DFT results

copper indium oxide (P3m1, No. 156), -0.75% biaxial strain parallel to (0001)
functional: DFT (PBE)
strain along the (0001) plane normal: 0.858 %

Ge$_{3}$N$_{2}$ (R$\bar{3}$m, No. 166)
functional: PET-MAD-S 1.6 (machine-learned potential)
volume: 12.8 Å³ per atom

IrPt$_{2}$NiSi$_{4}$ (Pm, No. 6), +1.5% biaxial strain parallel to (100)
functional: MACE-MPA-0 (machine-learned potential)
volume: 14.6 Å³ per atom

ordered WS$_{0.25}$Se$_{1.75}$ (P3m1, No. 156)
functional: r2SCAN+D3(BJ)
volume: 20.2 Å³ per atom

CsCl-type TiRu
functional: PET-MAD-S 1.6 (machine-learned potential)
incompressibility: 167 GPa

ordered InSe$_{0.25}$S$_{0.75}$ (P1, No. 1), +1.5% (001) biaxial strain, out-of-plane dimension fixed
functional: r2SCAN+D4
harmonic mean of the directional hole effective masses: 0.414 m_e

copper chromium disulfide (R3m, No. 160)
functional: PW91
net magnetization: 0.75 μ_B/atom

HfZrTa$_{2}$Si$_{4}$ (Pmmm, No. 47)
functional: DFT (PBEsol)
formation energy from the elements: -0.43 eV atom⁻¹

MgCdZn$_{2}$O$_{4}$ (Amm2, No. 38), -1.2% biaxial strain parallel to (001)
functional: PBEsol+D3(BJ)
electron band mass: 0.17 m_e

AuCd (P6$_{3}$/mmc, No. 194)
functional: PET-OMat-S (machine-learned potential)
minimum optical phonon frequency ω$_{min}$ at the Γ point (imaginary modes negative): 73.03 cm^-1

simple cubic silicon, starting from the R$\bar{3}$m structure
functional: LAK
remark: doubtful: it includes the strain energy of another functional's geometry
ΔE relative to Pm$\bar{3}$m: 0.26 meV/atom

aluminium arsenate (P3$_{2}$21, No. 154)
functional: DFT (PBE)
theoretical band gap E$_{g}$: 3.83 eV